DFT results

When Pd on Ti's site in rutile TiO2 in P42/mnm (net spin 1 μB at charge +1 and 0 μB at charge 0) is calculated with DD-r²SCAN (remark: the same atoms are lower as another defect; depends on the cell's size; the host also self-traps holes; from an extrapolated curve; such barriers missed their lab check, and real ones can be far lower), the classical capture barrier from the configuration-coordinate curves (hole capture at charge 0) is 0.09 eV and the Marcus capture barrier (hole capture at charge 0) is 0.09 eV.
When Na on Al's site in alpha-Al2O3 in R-3c (charge +1, spin 3/2, about C3 symmetry, nucleus: Al with 6 O at 1.83 to 2.00 Å, 1.86 Å from the atom with the most spin, mean of 3 alike) is calculated with DFT-HSE06 (remark: the ground state is unsure), the net spin on the atom (in its Voronoi cell) is -0.004 electrons, the net s spin on the atom (in its PAW sphere) is -0.002 electrons and the net p spin on the atom (in its PAW sphere) is -0.004 electrons.
When SiI3OCH3* → SiI2OCH3* + I* on Si-terminated ZrSi2(021) (c < a < b) is calculated with RPBE//rev-vdW-DF2, the energy of the transition state relative to the gas-phase reactant is 0.48 eV.
We ran r²SCAN+rVV10 on the reaction Si-Si + NH3 → Si-NH2 + H-Si of one molecule with one Si-Si bond in a-SiO_x with x = 1.75 (simulation cell: Si40O70) (at one 2.3 Å bond picked for a low product, with the attacked Si bonded to 3 O and 1 Si, and the leaving Si to 3 O and 1 Si at angles of 110°, 110° and 111° to the bond, before the molecule comes) (remark: the glass is a bond-switching model) and found that its Bader charge of the attacked Si is 2.63 e and its Bader charge of the leaving Si is 2.29 e.
When a defect pair of an O vacancy and N substituting for O in ferroelectric orthorhombic HfO2 (charge +3, at a 3-fold site of O, C1 symmetry, atom: the defect's N, with 1 O and 3 Hf as neighbours) is calculated with DFT-r2SCAN, the on-site force constant (stiffest axis, with all other atoms held) is 26.0 eV/Å², the on-site force constant (middle axis, with all other atoms held) is 13.3 eV/Å² and the on-site force constant (softest axis, with all other atoms held) is 6.61 eV/Å².
When an O atom (neighbours Ga at 1.81 Å (which has 4 O), Zn at 1.92 Å (4 O), Ga at 1.97 Å (3 O); 3.49 Å from the defect) at an O vacancy with one H 3.1 Å away (charge -1; as H on metal; the missing O was bonded to 3 Ga; the metals nearest to the vacant site are Ga at 1.6 Å, Ga at 2.3 Å, Ga at 2.6 Å, Ga at 3.0 Å and Zn at 3.2 Å) in amorphous In-Ga-Zn oxide (In:Ga:Zn = 1:4:1) is calculated with r²SCAN ΔSCF (remark: not checked against measurements; a learned potential made the glass; it may ionize in a larger cell; metals trap two of the electrons, and in HSE06 such forms are almost never as stable as charge +1; includes a lasting rearrangement of the glass; without the cell's charged background, about 0.2 eV higher per unit of positive charge), the core-level O 1s binding-energy shift (relative to its element's mean in the defect-free film) is -0.30 eV.
When W on C's site in C in Fd-3m (net spin 1 μB at charge +1 and 2 μB at charge 0) is calculated with DFT-r2SCAN (remark: from an extrapolated curve; such barriers missed their lab check, and real ones can be far lower), the classical capture barrier from the configuration-coordinate curves (hole capture at charge 0) is 2.35 eV.
We ran DD-PBE0 on HSE06 geometries on Be on Al's site next to Be on Al's site in wurtzite AlN in P63mc (charge -1, spin 1/2, about Cs symmetry, nucleus: N with 4 Al at 1.88 to 1.91 Å, 2.89 Å from the atom with the most spin, mean of 2 alike) and found that its isotropic ¹⁴N hyperfine coupling a is 3.39 MHz, its axial ¹⁴N hyperfine coupling b (A∥ = a + 2b) is 1.84 MHz, its quadrupole coupling eQVzz/h of ¹⁴N is 0.11 MHz and its net spin on the atom (in its Voronoi cell) is 0.031 electrons.
When an O atom (neighbours Ga at 1.87 Å (which has 5 O), Ga at 2.10 Å (5 O), In at 2.14 Å (6 O), In at 2.26 Å (5 O); 2.49 Å from the defect) at an O vacancy with one H 2.3 Å away (charge -1; as H on metal; the missing O was bonded to 1 In and 3 Ga; the metals nearest to the vacant site are Ga at 1.6 Å, Ga at 1.7 Å, Ga at 2.3 Å, In at 2.7 Å and Ga at 3.3 Å) in amorphous In-Ga mixed oxide with a molar In-to-Ga ratio of 1:2 is calculated with DFT-r2SCAN (remark: not checked against measurements; a learned potential made the glass; metals trap two of the electrons, and in HSE06 such forms are almost never as stable as charge +1; without the cell's charged background, about 0.2 eV higher per unit of positive charge; with the core hole its sign may differ), the initial-state O 1s binding-energy shift (relative to its element's mean in the defect-free film) is -0.73 eV and the initial-state O 1s binding-energy shift (relative to the same atom without the defect) is -0.60 eV.
We ran r²SCAN ΔSCF on r²SCAN+rVV10 geometries on a C atom (bonded to 3 H and C) of intact adsorbed EtSH on uncovered (100) face of Si0.5Ge0.5, reconstructed into asymmetric dimers with primitive (2×2) periodicity (θ = 0.82 nm⁻²) (remark: its lab check passed, but had no case like this; one random arrangement of the alloy) and found that its core-level C 1s binding energy (from the vacuum level of the adsorbate-free surface, calibrated to one measured line) is 290.42 eV.
We ran r²SCAN molecular dynamics on the recoil ejection of F from the surface of bare p(2×2) buckled-dimer (100) surface of germanium modified by adding 4.7 fluorine atoms per square nanometer (PKA: outermost F with 1 F–Ge bond to the surface, E_PKA = 5.18 eV, direction: outward normal, cell: 1.28 nm², temperature: 0 K, one trajectory) and found that its gain in potential energy (at 7.81 fs) is 1.39 eV, its gain in potential energy (at 17.49 fs) is 2.86 eV, its gain in potential energy (at 30.19 fs) is 3.68 eV, its gain in potential energy (at 43.3 fs) is 4.07 eV and its gain in potential energy (at 61.89 fs) is 4.34 eV.
We ran r²SCAN+rVV10 on a single Cu atom adsorbed at the B step edge (triangular microfacet) of Ni(111) and found that its energy at the step's foot relative to the terrace is -0.708 eV.
When Li on Ga's site next to Zr on Ga's site in beta-Ga2O3 in C2/m (charge +1, spin 1, on the Ga site with 4 O at a mean 1.84 Å and the Ga site with 6 O at a mean 2.00 Å, about C1 symmetry, nucleus: Ga with 4 O at 1.81 to 1.89 Å, 3.54 Å from the atom with the most spin) is calculated with r²SCAN on HSE06 geometries (remark: the sign means little, as η is near 1), the quadrupole coupling eQVzz/h of ⁶⁹Ga is -21.7 MHz.
When the reaction GaCl3(g) → GaCl2* + Cl* (dissociative adsorption; GaCl2 goes to the In adatom and Cl to the N rest atom) at an adatom and the nearest rest atom (bare In and bare N) on clean In-adatom InN(000-1)-(2×2) surface (A = 1.30 nm² per surface cell) is calculated with r²SCAN+rVV10, the Ga-In distance at the transition state (a bond that the reaction forms) is 2.62 Å, the Cl-N distance at the transition state (a bond that the reaction forms) is 2.19 Å, the Ga-Cl distance at the transition state (a bond that the reaction breaks) is 2.43 Å and the lower bound on the transition state's imaginary frequency is 552 cm-1.
We ran HSE06 ΔSCF on r²SCAN geometries on the metal atom (of those within 4 Å) whose 1s level changes most at an O vacancy (charge +2) in amorphous Ga-Zn mixed oxide with a molar Ga-to-Zn ratio of 1:5 (remark: not checked against measurements; a learned potential made the glass; without the cell's charged background, about 0.2 eV higher per unit of positive charge; some sites include a lasting rearrangement of the glass) and found that its core-level Ga 2p binding-energy shift (relative to its element's mean in the defect-free film, mean over 4 sites where that is Ga) is 1.04 eV, its core-level Ga 2p binding-energy shift (relative to its element's mean in the defect-free film, lowest of 4 sites where that is Ga) is 0.61 eV, its core-level Ga 2p binding-energy shift (relative to its element's mean in the defect-free film, highest of 4 sites where that is Ga) is 1.39 eV, its core-level Zn 2p binding-energy shift (relative to its element's mean in the defect-free film, mean over 25 sites where that is Zn) is 0.96 eV, its core-level Zn 2p binding-energy shift (relative to its element's mean in the defect-free film, lowest of 25 sites where that is Zn) is -0.19 eV and its core-level Zn 2p binding-energy shift (relative to its element's mean in the defect-free film, highest of 25 sites where that is Zn) is 2.12 eV.
When the Langmuir–Hinshelwood step Al(CH3CH(CH2)CH3)2* + NiCl2* → Al(CH3CH(CH2)CH3)2Cl* + NiCl* on the Al-terminated Ni2Al3(10-11) slab is calculated with harmonic transition-state theory on optB88-vdW//rev-vdW-DF2 (remark: the same calculation in rev-vdW-DF2 missed its lab check on barriers; a lower path, on which other bonds change too, may exist), the log10 of the forward rate constant in s⁻¹ (200 °C, per site at unit coverages) is 3.7, the log10 of the forward rate constant in s⁻¹ (300 °C, per site at unit coverages) is 5.3, the log10 of the forward rate constant in s⁻¹ (400 °C, per site at unit coverages) is 6.5 and the log10 of the backward rate constant in s⁻¹ (300 °C, per site at unit coverages) is 4.0.
We ran r²SCAN ΔSCF on r²SCAN+rVV10 geometries on an N atom (in C6H20N4Ta; bonded to 2 H and Ta; accepting an H bond from O) of the adsorbed product of the step O-Ta(NMe2)4* + NH3 → O-Ta(NH2)(NMe2)3* + HNMe2 (earlier: Ta(NMe2)5 binds at O-H and loses NMe2 as HNMe2) on (101) surface of α-cristobalite SiO2 with a single-silanol density of 4.9 nm⁻² (θ = 0.61 nm⁻²) (remark: not checked against measurements; the product may have lower forms) and found that its core-level N 1s binding-energy shift (relative to N bonded to 3 H in gaseous NH3) is -2.03 eV, its initial-state part of the N 1s shift (relative to N bonded to 3 H in gaseous NH3) is 0.58 eV and its final-state (screening) part of the N 1s shift (relative to N bonded to 3 H in gaseous NH3) is -2.61 eV.
We ran DFT-PBEsol on the band of the antisymmetric Mo-C stretch of C bonded to three Mo, O and W (the highest in wavenumber of 3 such; one mode per cell) at the reacting site after the step W(CO)6 → W(CO)5* + CO* on bare Mo(110) (1.1 nm² cell) (remark: not checked against measurements; the product may have lower forms) and found that its infrared intensity (per cell, field normal to the surface) is 0.3 km/mol.
We ran r²SCAN with semicore states on a Ga atom (bonded to 4 O at 1.80 to 1.86 Å) in amorphous Ga-Zn oxide (Ga:Zn = 2:1) (defect-free, quenched sample 4) (remark: such values missed their lab check; a learned potential made the glass) and found that its quadrupole coupling C_Q of ⁷¹Ga is -19.8 MHz.
We ran rev-vdW-DF2 on SiH4(a) → SiH3(a) + H(a) on Si-terminated NbSi2(10-12) predosed to a coverage of 5.2 I atoms/nm² (in-plane cell area 1.53 nm²) (remark: not checked against measurements; the layer rearranges into a higher form than its reference, and a lower one may exist; an adsorbed state may be short-lived) and found that its reaction energy (each species adsorbed separately) is -0.56 eV.
When the reaction CH3CH2CH3* → CH3CH2CH2* + H* on Si/Ti-terminated Ti5Si3(0001) is calculated with rev-vdW-DF2 (remark: this method missed its lab check; the program warned about an electronic state), the activation barrier from the adsorbed reactant is 0.32 eV and the energy of the transition state relative to the gas-phase reactant is -0.16 eV.
When the second transition state for hydrolysis of the Si–O bond in the SiO2 cluster model Si(OH)3-OSi(OH)3 in water (6 further explicit waters, in pure water, associative path; at this point: H transfer) is calculated with ωB97M-V/SMD//B3LYP-D4, the Si-O Wiberg bond order (bond to the leaving group) is 0.61, the intrinsic atomic orbital charge on the central Si is 1.87 e and the intrinsic atomic orbital charge on the leaving O is -1.01 e.
We ran HSE06-D3(BJ)//r²SCAN+rVV10 on the ligand transfer O* + GeF4 → O-GeF3* + F*, which hands F to a top Mg atom (originally bonded to 5 O) on bare MgO(100) (1.41 nm² cell) (remark: not checked against measurements) and found that its adsorption energy before reaction (negative if bound) is -2.46 eV and its reaction energy (from the separated reactants to the product) is -0.31 eV.
When a single Os adatom on Pt(100) is calculated with r²SCAN+rVV10 (remark: this method missed its lab check on metal adatoms; one such structure, met by chance), the adsorption energy from the free atom, once it has entered or rearranged the surface is -7.194 eV.